First-principles data

When the point defect V_S× (site 2 of 5) in monoclinic ordered Hf₀.₇₅Zr₀.₂₅S₁.₂₅Se₀.₇₅ (Pm, No. 6) (24-atom host supercell) is calculated with PBE+D3(BJ), the mean outward displacement of first-shell atoms from the defect site is 0.059 Å and the largest displacement of a host atom is 0.065 Å.
When the point defect V_Al× (next to 6 Al, 2 Ir, 2 Ni and 4 Ru) in tetragonal Ru₃IrNi₂Al₆ (P4mm, No. 99) (24-atom host supercell) is calculated with PBEsol, the mean outward displacement of first-shell atoms from the defect site is -0.029 Å and the largest displacement of a host atom is 0.086 Å.
We ran PBE on the point defect V_S× in tetragonal Li₅CuO₂S (P4/mmm, No. 123) (36-atom host supercell) and found that its mean outward displacement of first-shell atoms from the defect site is 0.022 Å and its largest displacement of a host atom is 0.080 Å.
When a neutral Mg vacancy in Mg2Mn2N (P4/mmm) (30-atom cell) is calculated with PBE (remark: not the ground state; doubtful), the mean outward displacement of first-shell atoms from the defect site is -0.200 Å and the largest displacement of a host atom is 0.441 Å.
We ran PBEsol on a neutral Cd vacancy in ScCdAlO4 (R3m) (28-atom cell) and found that its mean outward displacement of first-shell atoms from the defect site is 0.049 Å and its largest displacement of a host atom is 0.181 Å.
When the point defect Cd_Pb× in tetragonal PbCdPF (P4/nmm, No. 129) (32-atom host supercell) is calculated with r2SCAN+rVV10, the mean outward displacement of first-shell atoms from the defect site is -0.100 Å and the largest displacement of a host atom is 0.122 Å.
We ran PBE+D3(BJ) on a neutral S vacancy (site 4 of 4) in WMo3S8 (Pmm2) (24-atom cell) and found that its mean outward displacement of first-shell atoms from the defect site is -0.026 Å and its largest displacement of a host atom is 0.039 Å.
When the point defect W_Nb× in hexagonal NbWS₄ (P6̄m2, No. 187) (24-atom host supercell) is calculated with PBE+D3(BJ), the mean outward displacement of first-shell atoms from the defect site is -0.035 Å and the largest displacement of a host atom is 0.051 Å.